Relaxed structures from a DFT study of Sc on Si's site next to interstitial F in SiC (P63mc); 4H polytype

They can include metastable forms, forms that only their symmetry keeps from distorting, and reference structures, such as a clean host or a free molecule. Many lattices were held, and may come from another functional. Learned potentials proposed many of the starting structures, and made any amorphous part.

A supercell with the defect (48 C, 1 F, 1 Sc and 47 Si atoms, charge -2), relaxed in r2SCAN:
97
Lattice="9.2337 5.3311 0 -9.2337 5.3311 0 0 5.3311 10.0772" pbc="T T T"
Si -1.518 2.651 0.008
Si 4.613 2.665 0.003
Si -6.155 5.332 0.004
Si 0.003 5.333 0.002
Si 3.077 5.333 0.002
Si 6.152 5.323 0.004
Si 1.54 8.002 0.002
Si 0.003 10.654 0.001
C -3.096 5.383 1.842
C 4.563 7.979 1.84
C -1.457 2.618 1.855
C 1.565 2.672 1.877
C -6.159 5.33 1.89
C 0.02 5.346 1.873
C 3.076 5.324 1.893
C 6.149 5.308 1.875
C -4.624 7.996 1.887
C -1.536 7.998 1.888
C 1.538 7.997 1.887
C 0.007 10.636 1.878
Si 0.052 1.746 2.498
Si -4.607 4.434 2.532
Si 1.534 4.443 2.52
Si 4.615 4.433 2.527
Si -1.546 4.483 2.531
Si -6.148 7.103 2.527
Si -3.081 7.119 2.512
Si 0.005 7.113 2.525
Si 3.066 7.102 2.515
Si 6.118 7.093 2.533
Si -1.543 9.774 2.518
Si 1.546 9.766 2.526
F -2.951 3.479 3.322
C 0.162 12.344 4.332
C 1.54 4.447 4.415
C -1.457 4.773 4.375
C 5.911 6.87 4.377
C -6.143 7.1 4.421
C 3.027 7.099 4.414
C -3.097 7.154 4.414
C 0.034 7.178 4.42
C -4.662 9.707 4.422
C -1.543 9.767 4.416
C 1.551 9.763 4.42
C 4.571 9.797 4.457
Sc 7.621 8.038 4.89
Si 3.073 5.325 5.029
Si -3.065 5.387 5.034
Si -7.69 7.986 5.019
Si -4.634 7.98 5.043
Si -1.536 8.002 5.031
Si 1.544 8.018 5.04
Si 4.574 7.955 5.035
Si 0.012 10.662 5.02
Si 0.047 5.415 5.053
Si -3.128 10.578 5.055
Si 3.058 10.672 5.055
C 0.017 5.346 6.944
C -4.623 7.991 6.935
C -1.539 7.995 6.927
C 1.541 8.003 6.933
C 4.606 7.992 6.932
C -3.084 10.638 6.945
C -6.159 10.664 6.922
C -0.003 10.665 6.919
C 3.066 10.668 6.941
C 6.153 10.669 6.933
C 1.533 13.33 6.918
C -1.547 13.332 7.055
Si -6.166 8.888 7.549
Si -1.537 6.217 7.557
Si 1.543 6.228 7.567
Si -3.08 8.875 7.574
Si -0.001 8.893 7.553
Si 3.077 8.89 7.56
Si 6.158 8.881 7.565
Si -4.62 11.548 7.553
Si 4.613 11.548 7.56
Si -1.545 11.562 7.558
Si 1.53 11.559 7.556
Si -0.014 14.215 7.558
C -1.539 6.209 9.447
C -6.163 8.893 9.438
C 0.007 8.89 9.442
C 4.613 11.547 9.449
C -4.626 11.553 9.442
C 1.538 11.558 9.449
C 1.542 6.227 9.459
C -3.075 8.874 9.465
C 3.078 8.891 9.451
C 6.139 8.887 9.463
C -1.537 11.537 9.457
C 0.012 14.221 9.459
Si 1.545 8.004 10.075
Si -3.082 10.668 10.07
Si -1.539 13.325 10.065
Si 4.602 13.324 10.068

A supercell with the defect (48 C, 1 F, 1 Sc and 47 Si atoms, charge -2), relaxed in HSE06:
97
Lattice="9.2337 5.3311 0 -9.2337 5.3311 0 0 5.3311 10.0772" pbc="T T T"
Si -1.519 2.651 0.008
Si 4.613 2.665 0.003
Si -6.155 5.332 0.005
Si 0.003 5.333 0.002
Si 3.077 5.334 0.002
Si 6.152 5.324 0.004
Si 1.54 8.002 0.002
Si 0.003 10.655 0
C -3.095 5.382 1.842
C 4.563 7.979 1.841
C -1.459 2.619 1.858
C 1.565 2.672 1.877
C -6.159 5.33 1.891
C 0.019 5.345 1.873
C 3.076 5.324 1.893
C 6.15 5.309 1.875
C -4.624 7.996 1.888
C -1.536 7.998 1.887
C 1.537 7.996 1.887
C 0.008 10.636 1.878
Si 0.053 1.745 2.498
Si -4.606 4.434 2.533
Si 1.533 4.443 2.521
Si 4.615 4.434 2.527
Si -1.547 4.482 2.53
Si -6.148 7.102 2.527
Si -3.081 7.119 2.513
Si 0.004 7.113 2.525
Si 3.066 7.102 2.516
Si 6.118 7.094 2.532
Si -1.543 9.775 2.518
Si 1.546 9.766 2.526
F -2.954 3.48 3.327
C 0.163 12.344 4.333
C 1.54 4.447 4.416
C -1.457 4.773 4.374
C 5.911 6.869 4.376
C -6.143 7.099 4.421
C 3.027 7.099 4.414
C -3.098 7.154 4.414
C 0.034 7.178 4.42
C -4.663 9.706 4.422
C -1.543 9.766 4.416
C 1.552 9.763 4.42
C 4.571 9.797 4.458
Sc 7.621 8.039 4.887
Si 3.074 5.325 5.029
Si -3.065 5.388 5.032
Si -7.688 7.986 5.019
Si -4.634 7.979 5.043
Si -1.536 8.001 5.031
Si 1.544 8.018 5.041
Si 4.573 7.955 5.033
Si 0.013 10.66 5.019
Si 0.048 5.417 5.052
Si -3.129 10.576 5.054
Si 3.058 10.672 5.055
C 0.017 5.346 6.944
C -4.623 7.991 6.936
C -1.54 7.995 6.928
C 1.541 8.003 6.934
C 4.606 7.993 6.932
C -3.084 10.637 6.946
C -6.159 10.664 6.922
C -0.003 10.665 6.92
C 3.065 10.668 6.942
C 6.153 10.669 6.933
C 1.533 13.33 6.919
C -1.547 13.332 7.055
Si -6.166 8.888 7.549
Si -1.537 6.216 7.557
Si 1.543 6.228 7.567
Si -3.08 8.874 7.574
Si -0.001 8.893 7.553
Si 3.077 8.89 7.56
Si 6.157 8.881 7.566
Si -4.62 11.548 7.553
Si 4.613 11.548 7.56
Si -1.545 11.562 7.559
Si 1.529 11.559 7.556
Si -0.013 14.216 7.559
C -1.539 6.209 9.447
C -6.163 8.893 9.438
C 0.006 8.89 9.443
C 4.613 11.547 9.449
C -4.626 11.553 9.442
C 1.538 11.558 9.449
C 1.542 6.227 9.459
C -3.075 8.874 9.465
C 3.078 8.892 9.451
C 6.139 8.887 9.463
C -1.537 11.537 9.457
C 0.012 14.221 9.459
Si 1.545 8.004 10.075
Si -3.083 10.668 10.069
Si -1.539 13.325 10.063
Si 4.602 13.325 10.067

A supercell with the defect (48 C, 1 F, 1 Sc and 47 Si atoms, charge -2), relaxed in PBEsol:
97
Lattice="9.2337 5.3311 0 -9.2337 5.3311 0 0 5.3311 10.0772" pbc="T T T"
Si -1.52 2.652 0.006
Si 4.613 2.665 0.003
Si -6.155 5.333 0.005
Si 0.004 5.333 0
Si 3.077 5.334 0.003
Si 6.152 5.323 0.002
Si 1.54 8.002 0.002
Si 0.003 10.655 0
C -3.095 5.379 1.842
C 4.566 7.98 1.842
C -1.463 2.622 1.856
C 1.563 2.673 1.878
C -6.159 5.331 1.891
C 0.021 5.346 1.872
C 3.077 5.325 1.894
C 6.151 5.307 1.874
C -4.624 7.996 1.888
C -1.535 7.997 1.886
C 1.538 7.997 1.889
C 0.006 10.636 1.879
Si 0.049 1.747 2.499
Si -4.609 4.435 2.533
Si 1.534 4.444 2.522
Si 4.616 4.434 2.528
Si -1.541 4.483 2.527
Si -6.15 7.103 2.528
Si -3.08 7.118 2.513
Si 0.005 7.112 2.526
Si 3.068 7.103 2.517
Si 6.12 7.089 2.528
Si -1.543 9.773 2.518
Si 1.545 9.767 2.527
F -2.952 3.48 3.343
C 0.156 12.348 4.335
C 1.543 4.448 4.416
C -1.454 4.773 4.374
C 5.914 6.867 4.375
C -6.146 7.1 4.421
C 3.029 7.1 4.414
C -3.098 7.152 4.413
C 0.035 7.177 4.42
C -4.662 9.706 4.422
C -1.542 9.763 4.415
C 1.55 9.765 4.42
C 4.569 9.799 4.459
Sc 7.62 8.039 4.887
Si 3.077 5.327 5.029
Si -3.068 5.384 5.033
Si -7.691 7.99 5.021
Si -4.636 7.977 5.044
Si -1.536 7.997 5.031
Si 1.545 8.02 5.042
Si 4.576 7.959 5.034
Si 0.009 10.661 5.021
Si 0.055 5.416 5.056
Si -3.124 10.571 5.058
Si 3.054 10.675 5.057
C 0.019 5.346 6.946
C -4.623 7.991 6.936
C -1.54 7.993 6.927
C 1.541 8.003 6.934
C 4.606 7.993 6.931
C -3.084 10.636 6.947
C -6.159 10.665 6.922
C -0.003 10.664 6.919
C 3.065 10.669 6.943
C 6.152 10.669 6.932
C 1.534 13.331 6.918
C -1.546 13.332 7.045
Si -6.166 8.888 7.549
Si -1.537 6.215 7.556
Si 1.545 6.229 7.569
Si -3.081 8.872 7.574
Si -0.002 8.892 7.552
Si 3.077 8.891 7.561
Si 6.156 8.882 7.562
Si -4.619 11.549 7.552
Si 4.612 11.548 7.56
Si -1.545 11.561 7.555
Si 1.529 11.56 7.557
Si -0.013 14.216 7.555
C -1.54 6.209 9.446
C -6.163 8.894 9.438
C 0.006 8.89 9.442
C 4.613 11.547 9.449
C -4.626 11.553 9.441
C 1.539 11.559 9.449
C 1.542 6.227 9.461
C -3.075 8.874 9.464
C 3.078 8.892 9.452
C 6.139 8.886 9.46
C -1.537 11.537 9.454
C 0.012 14.221 9.457
Si 1.544 8.005 10.076
Si -3.083 10.668 10.067
Si -1.539 13.325 10.062
Si 4.602 13.325 10.066

A supercell with the defect (48 C, 1 F, 1 Sc and 47 Si atoms, charge -2), relaxed in RPBE:
97
Lattice="9.2337 5.3311 0 -9.2337 5.3311 0 0 5.3311 10.0772" pbc="T T T"
Si -1.52 2.651 0.005
Si 4.612 2.664 0.003
Si -6.155 5.333 0.004
Si 0.004 5.333 0
Si 3.077 5.334 0.002
Si 6.152 5.322 0.002
Si 1.541 8.002 0.003
Si 0.003 10.656 0
C -3.096 5.383 1.84
C 4.563 7.978 1.839
C -1.461 2.62 1.855
C 1.564 2.673 1.877
C -6.16 5.331 1.89
C 0.023 5.347 1.871
C 3.077 5.324 1.894
C 6.151 5.305 1.873
C -4.624 7.996 1.888
C -1.535 7.997 1.886
C 1.538 7.997 1.888
C 0.006 10.636 1.879
Si 0.05 1.747 2.498
Si -4.61 4.436 2.532
Si 1.535 4.444 2.521
Si 4.616 4.433 2.528
Si -1.539 4.486 2.525
Si -6.15 7.103 2.528
Si -3.08 7.119 2.513
Si 0.005 7.113 2.525
Si 3.067 7.102 2.516
Si 6.119 7.086 2.527
Si -1.543 9.773 2.518
Si 1.545 9.767 2.527
F -2.959 3.484 3.333
C 0.16 12.346 4.334
C 1.542 4.447 4.415
C -1.454 4.775 4.374
C 5.912 6.866 4.376
C -6.146 7.101 4.421
C 3.028 7.1 4.413
C -3.098 7.153 4.413
C 0.035 7.178 4.419
C -4.662 9.706 4.421
C -1.542 9.765 4.415
C 1.55 9.765 4.42
C 4.566 9.801 4.46
Sc 7.624 8.037 4.898
Si 3.076 5.327 5.029
Si -3.068 5.386 5.033
Si -7.69 7.989 5.021
Si -4.635 7.978 5.044
Si -1.536 7.998 5.031
Si 1.546 8.02 5.042
Si 4.574 7.959 5.034
Si 0.01 10.66 5.02
Si 0.055 5.417 5.056
Si -3.125 10.57 5.057
Si 3.053 10.675 5.058
C 0.019 5.345 6.946
C -4.623 7.991 6.936
C -1.54 7.993 6.927
C 1.541 8.003 6.934
C 4.606 7.993 6.932
C -3.083 10.636 6.947
C -6.159 10.664 6.921
C -0.004 10.665 6.919
C 3.064 10.669 6.943
C 6.153 10.668 6.932
C 1.533 13.331 6.918
C -1.546 13.331 7.057
Si -6.166 8.888 7.549
Si -1.537 6.215 7.556
Si 1.545 6.229 7.569
Si -3.08 8.873 7.574
Si -0.001 8.893 7.552
Si 3.077 8.891 7.561
Si 6.156 8.881 7.565
Si -4.619 11.549 7.552
Si 4.612 11.547 7.56
Si -1.545 11.56 7.559
Si 1.529 11.56 7.557
Si -0.012 14.216 7.559
C -1.54 6.209 9.446
C -6.163 8.894 9.437
C 0.006 8.89 9.441
C 4.613 11.547 9.448
C -4.626 11.553 9.44
C 1.539 11.559 9.449
C 1.542 6.227 9.46
C -3.075 8.874 9.464
C 3.078 8.892 9.451
C 6.138 8.886 9.462
C -1.537 11.535 9.456
C 0.013 14.221 9.459
Si 1.544 8.005 10.075
Si -3.083 10.668 10.067
Si -1.538 13.324 10.062
Si 4.602 13.325 10.065
